DFT results

crystal	symmetry	functional	result
Mg₂In₂S₅	P-3m1, no. 164	a fit to the RPA's screening (on r2SCAN's bands)	inverse range of the screening 1.24 Å⁻¹
Sc2RuIn	Fm-3m	DFT (r2SCAN)	density 6.68 g/cm³; energy above competing phases 142 meV/atom; cohesive energy 4.70 eV/atom; states at Fermi level 0.53 per eV per atom